Q: What does SevenNet-l3i5 (machine-learned potential) give for a LaIrGeN(100) slab (space group No. 129) (8.1 Å film)?
A: The surface energy γ is 0.96 J/m2.

Task: estimate the r²SCAN result for a Hf3Au5(110) slab (space group No. 123) (7.4 Å film).
Answer: surface energy γ 1.36 J/m2

Q: What does SOGGA give for a Ru3RhAl4(110) slab (space group No. 123) (6.3 Å film) (remark: doubtful: it includes the strain energy of another functional's geometry)?
A: The surface energy γ is 2.66 J/m2.

Task: estimate the HSE result for the (110) surface of MgZr4Cu (space group P4/mmm) (8.8 Å film) (remark: doubtful: it includes the strain energy of another functional's geometry).
Answer: surface energy γ 1.68 J/m2

Task: estimate the r2SCAN+rVV10 result for an Y2NiZnO6(11-20) slab (space group No. 148) (10.9 Å film).
Answer: surface energy γ 1.57 J/m2

Task: estimate the GGA-PBEsol result for a Na2CdSiSe4(100) slab (space group No. 82) (10.0 Å film).
Answer: surface energy γ 0.26 J/m2

Q: What does HSE give for an Y2C(001) slab (space group No. 227) (7.7 Å film) (remark: doubtful: it includes the strain energy of another functional's geometry)?
A: The surface energy γ is 0.90 J/m2.

Task: estimate the HSE result for the (11-20) surface of CsICl6 (space group R-3m) (15.0 Å film).
Answer: surface energy γ 0.02 J/m2